DFT results

r²SCAN gives Ca2PtIn in No. 123 a D(E_F) of 0.46 per eV per atom.

r²SCAN gives VRu2Be in No. 123 a volume per atom of 12.0 A^3/atom.

r²SCAN gives Zr3InN in No. 47 an average Bader volume per Zr atom of 17.5 Å³, an average Bader volume per In atom of 29.2 Å³ and an average Bader volume per N atom of 12.1 Å³.

r2SCAN+U predicts that A-site-ordered perovskite BiCu3Cr4O12 has an intensity reflection coefficient at 450 nm of 27 %, an intensity reflection coefficient at 550 nm of 23 %, an intensity reflection coefficient at 633 nm of 20 % and an intensity reflection coefficient at 650 nm of 20 %.

r2SCAN+rVV10 gives Y5BiSb4 in No. 71 a CIE L* of 69, a CIELAB red-green coordinate a* of 0.00, a b* value of 0.00 and a CIELAB chroma C* of 1.

r²SCAN predicts that Cu2InSeS2 in No. 9 has a single-crystal elastic constant C44 of 17.4 GPa, a single-crystal elastic constant C55 of 21.4 GPa, a single-crystal elastic constant C66 of 27.6 GPa, a single-crystal elastic constant C15 of 11.0 GPa, a single-crystal elastic constant C25 of -10.1 GPa and a single-crystal elastic constant C35 of 1.4 GPa.

r2SCAN+U predicts that NiCr2GeO6 in No. 146 has a single-crystal elastic constant C15 of 7.6 GPa.

r²SCAN gives Ag4Au5Ga in No. 2 a single-crystal elastic constant C45 of 3.2 GPa, a single-crystal elastic constant C46 of 3.1 GPa and a single-crystal elastic constant C56 of 4.4 GPa.